DFT results

compound  symmetry  method  remark  ΔE_mix vs. R3m CsRbAuCl and R3m CsKAuCl [meV per atom]
monoclinic Cs₃KRb₂Au₃Cl₃  Cm  HSE  doubtful: it includes the strain energy of another functional's geometry  0.821